Computed values

compound  space group  method  result
orthorhombic La2PtCuSi4  Amm2  r2SCAN  theoretical electronic band gap Eg with SOC included 0.00 eV
triclinic TaNi7Pt4  P-1  r2SCAN  site-resolved magnetic moment (Ta) -0.11 Bohr magnetons
PaNS  P4/nmm  r2SCAN  energy spacing of the two uppermost valence bands 0.00 eV
Rb2TeI6  Fm-3m  r2SCAN+rVV10  m*_DOS (electrons) 0.67 m0; Nc at 300 K 1.4e+19 per cm³; energy offset of the second conduction band from the first 1.36 eV; hole effective mass mh* 1.2 m0; DOS effective mass m*_DOS (holes) 6.7 m0; effective density of states in the valence band at 300 K 4.3e+20 per cm³
triclinic CaTi2S4  P-1  r2SCAN  number of electrons in occupied 3d states per Ti atom 2.7; Ti 3d-band center vs. EF (occupied states) -3.05 eV; number of electrons in occupied 3p states per S atom 4.9; S 3p-band center vs. EF (occupied states) -3.98 eV
tetragonal MgAuGa5  P4/mmm  r2SCAN  average Mg Bader charge 1.58 e; average Au Bader charge -1.07 e; average Ga Bader charge -0.10 e
C14H15ClN2OPd  P-1  r2SCAN+rVV10  NN H–O separation 0.99 Å; NN H–C separation 1.08 Å; NN N–C separation 1.30 Å; first-neighbor distance r(C–C) 1.38 Å; NN Pd–C separation 1.98 Å; NN H–Cl separation 2.12 Å
monoclinic SbTe3  C2/m  r2SCAN+rVV10  real permittivity ε′ at 633 nm -31; imaginary relative permittivity (2nk) at 633 nm 5.4
triclinic Rb2LiNbS4  P-1  r2SCAN+rVV10  G-modulus 10.3 GPa; Young modulus 26.7 GPa; Poisson ratio (ν) 0.29; ρ 2.98 g/cm^3; bulk modulus B 20.6 GPa; universal anisotropy 1.5
monoclinic C13H18N2O4  Cc  HSE06  theoretical direct gap Eg^dir 4.11 eV; theoretical electronic band gap Eg with SOC included 4.09 eV
orthorhombic RbGdMnSe3  Cmcm  r2SCAN+rVV10 shifted to the HSE06 gap  RI at 589 nm (along a) 2.48; refractive index at 589 nm for light polarized along b 2.26; refractive index at 589 nm for light polarized along c 2.51
monoclinic Sr4Ga2O7  P21/c  r2SCAN with spin–orbit coupling  spin-splitting energy ΔE (VB) 0.00 meV; linear-in-k valence-band spin-splitting parameter 0.00 eV Å; conduction-electron spin splitting 0.00 meV; linear spin-splitting coefficient of the conduction band 0.00 eV Å
orthorhombic Ni2Pd  Immm  r2SCAN  site-resolved magnetic moment (Ni) 0.91 Bohr magnetons; site-resolved magnetic moment (Pd) 0.29 Bohr magnetons
LaZnIn3  I-4m2  r2SCAN  ΔHf -0.40 eV atom⁻¹
tetragonal MgRu2Ge2  P4/mbm  r2SCAN  Ru quadrupolar coupling magnitude 19.9 MHz; max. NQR freq. (Ru) 5.49 MHz; EFG Vzz (Ge) -5.92 ×10²¹ V/m²; electric field gradient asymmetry η at the germanium nucleus 0.76; Ge quadrupolar coupling magnitude 28.1 MHz; max. NQR freq. (Ge) 4.45 MHz
hexagonal Nb7Fe3B8  P6/mmm  r2SCAN  theoretical band gap Eg 0.00 eV